| crystal | space group | theory | volume [Å^3/atom] |
|---|---|---|---|
| InGaAl4Sb6 | Cm | r2SCAN | 30.3 |